Computed values

[r2SCAN meta-GGA] Ti2SiN4 (P-4m2, no. 115): calculated density = 4.26 g/cm³, formation energy with respect to competing phases = 130 meV/atom, cohesive energy = 6.18 eV/atom, N(EF) = 0.20 per eV per atom
[r2SCAN meta-GGA] PdNbO4 (P21/c, no. 14): calculated density = 6.27 g/cm³, formation energy with respect to competing phases = 47 meV/atom, cohesive energy = 5.50 eV/atom, N(EF) = 0.18 per eV per atom
[r2SCAN+rVV10] Sc2OsCd (P4/mmm, no. 123): calculated density = 8.59 g/cm³, formation energy with respect to competing phases = -52 meV/atom, cohesive energy = 5.07 eV/atom, N(EF) = 0.47 per eV per atom
[r2SCAN meta-GGA] Y2CoVN4 (P21/c, no. 14): calculated density = 5.95 g/cm³, formation energy with respect to competing phases = 23 meV/atom, cohesive energy = 5.90 eV/atom, N(EF) = 0.09 per eV per atom
[r2SCAN+D4] Li2Bi4Se7 (R-3m, no. 166): calculated density = 6.69 g/cm³, formation energy with respect to competing phases = 54 meV/atom, N(EF) = 0.06 per eV per atom
[r2SCAN+U] Na-ordered P2-NaCo2O4: calculated density = 4.52 g/cm³, formation energy with respect to competing phases = -8 meV/atom
[r2SCAN meta-GGA] CaAg2HfO4 (Pbcm): calculated density = 6.73 g/cm³, formation energy with respect to competing phases = 17 meV/atom, cohesive energy = 5.52 eV/atom
[r2SCAN+rVV10] TaO2(CO2)2 (C2/m): calculated density = 4.31 g/cm³, formation energy with respect to competing phases = 312 meV/atom, cohesive energy = 6.25 eV/atom, N(EF) = 0.09 per eV per atom